DFT results

formula & case & method & remark & result \\
\hline
wurtzite BeO alloyed with Mg at 4.17% of the cation sites & fully relaxed, single Be$_{46}$Mg$_2$O$_{48}$ SQS, single domain & HSE06 & not checked against measurements & piezo coefficient d33 1.2 pm/V; piezo coefficient d31 -0.6 pm/V; piezo coefficient d15 -0.5 pm/V; d$_{33}$,f of a substrate-clamped film along the c axis 0.94 pm/V \\
wurtzite-structure AlN containing 4.17 at.% lithium and 8.33 at.% silicon relative to total cations & fully relaxed, single Al$_{42}$Si$_4$Li$_2$N$_{48}$ SQS, single domain & LDA & the same calculation in r2SCAN+rVV10 missed its lab check & piezo coefficient d33 6.0 pm/V; piezo coefficient d31 -2.5 pm/V; piezo coefficient d15 -3.1 pm/V; d$_{33}$,f of a substrate-clamped film along the c axis 4.52 pm/V \\
wurtzite-structure AlN containing 12.5 at.% zinc and 12.5 at.% germanium relative to total cations & fully relaxed, single Al$_{36}$Zn$_6$Ge$_6$N$_{48}$ SQS, single domain & r2SCAN+rVV10 & this method missed its lab check & piezo coefficient d33 4.3 pm/V; piezo coefficient d31 -1.9 pm/V; piezo coefficient d15 -3.1 pm/V; d$_{33}$,f of a substrate-clamped film along the c axis 3.23 pm/V \\
vacancy-compensated Pb-doped Pca2₁ HfO$_2$, Pb on 3.12% of cation sites and vacancies on 1.56% of O sites & fully relaxed (zero stress), one Hf$_{31}$PbO$_{63}$ SQS realization, single ferroelectric domain, Voigt axes 1 ∥ long lattice vector and 3 ∥ P counted from fluorite & r2SCAN+rVV10 & not checked against measurements & piezo coefficient d33 -1.9 pm/V; piezo coefficient d31 -2.6 pm/V; piezo coefficient d32 -2.5 pm/V; piezo coefficient d15 -2.5 pm/V; piezo coefficient d24 6.5 pm/V; d$_{33}$,f of a substrate-clamped film along the c axis -3.46 pm/V \\
wz-GaN with Sc on 50% of all cation sites, ordered into alternate cation layers along c & no applied stress or strain, Ga$_{24}$Sc$_{24}$N$_{48}$ cell, mono-domain & HSE06 & the same calculation in r2SCAN+rVV10 missed its lab check & piezo coefficient d33 12.9 pm/V; piezo coefficient d31 -4.9 pm/V; piezo coefficient d15 -4.5 pm/V; d$_{33}$,f of a substrate-clamped film along the c axis 7.32 pm/V \\
wurtzite-structure GaN containing 25 at.% calcium and 25 at.% zirconium relative to total cations & fully relaxed, single Ga$_{24}$Ca$_{12}$Zr$_{12}$N$_{48}$ SQS, single domain & PBEsol & the same calculation in r2SCAN+rVV10 missed its lab check & piezo coefficient d33 36.2 pm/V; piezo coefficient d31 -13.4 pm/V; piezo coefficient d15 -4.5 pm/V; d$_{33}$,f of a substrate-clamped film along the c axis 15.89 pm/V \\
polar orthorhombic (Pca21) HfO2 with Gd on 6.25% of the cation sites, Ti on 3.12% of the cation sites and compensating vacancies on 1.56% of the O sites & stress-free, one quasi-random Hf29Gd2TiO63 cell, single domain, axis 1 the long one and 3 along the polarization as counted from fluorite & HSE06 & not checked against measurements & piezo coefficient d33 -2.1 pm/V; piezo coefficient d31 -9.3 pm/V; piezo coefficient d32 -1.7 pm/V; piezo coefficient d15 -7.0 pm/V; piezo coefficient d24 5.5 pm/V; d$_{33}$,f of a substrate-clamped film along the c axis -4.37 pm/V \\
polar o-HfO$_2$ co-doped on the cation sublattice with Y (3.12%) and Nb (3.12%) & fully relaxed (zero stress), one Hf$_{30}$YNbO$_{64}$ SQS realization, single ferroelectric domain, Voigt axes 1 ∥ long lattice vector and 3 ∥ P counted from fluorite & r²SCAN & not checked against measurements & piezo coefficient d33 -1.6 pm/V; piezo coefficient d31 -4.2 pm/V; piezo coefficient d32 -1.7 pm/V; piezo coefficient d15 -3.4 pm/V; piezo coefficient d24 7.0 pm/V; d$_{33}$,f of a substrate-clamped film along the c axis -3.26 pm/V \\
wurtzite-structure GaN containing 16.7 at.% beryllium and 16.7 at.% silicon relative to total cations & fully relaxed, single Ga$_{32}$Be$_8$Si$_8$N$_{48}$ SQS, single domain & PBEsol & the same calculation in r2SCAN+rVV10 missed its lab check & piezo coefficient d33 2.2 pm/V; piezo coefficient d31 -1.0 pm/V; piezo coefficient d15 -2.0 pm/V; d$_{33}$,f of a substrate-clamped film along the c axis 1.68 pm/V \\
wurtzite AlN with Ti on 4.17% of the cation sites and C on 4.17% of the anion sites & stress-free, one quasi-random Al46Ti2C2N46 cell, single domain & HSE06 & the same calculation in r2SCAN+rVV10 missed its lab check & piezo coefficient d33 5.8 pm/V; piezo coefficient d31 -2.3 pm/V; piezo coefficient d15 -2.3 pm/V; d$_{33}$,f of a substrate-clamped film along the c axis 4.38 pm/V \\
Zr-doped wurtzite Zn$_{0.67}$Mg$_{0.33}$O with Zr on 2.08% of cation sites and charge-compensating vacancies on 2.08% of cation sites & fully relaxed, single Zn$_{30}$Mg$_{16}$ZrO$_{48}$ SQS, single domain & HSE06 & the same calculation in r2SCAN+rVV10 missed its lab check & piezo coefficient d33 20.0 pm/V; piezo coefficient d31 -7.8 pm/V; piezo coefficient d15 -7.8 pm/V; d$_{33}$,f of a substrate-clamped film along the c axis 10.33 pm/V \\
wurtzite-structure AlN containing 8.33 at.% boron and 8.33 at.% yttrium relative to total cations & fully relaxed, single Al$_{40}$B$_4$Y$_4$N$_{48}$ SQS, single domain & HSE06 & the same calculation in r2SCAN+rVV10 missed its lab check & piezo coefficient d33 7.7 pm/V; piezo coefficient d31 -3.1 pm/V; piezo coefficient d15 -3.3 pm/V; d$_{33}$,f of a substrate-clamped film along the c axis 5.39 pm/V \\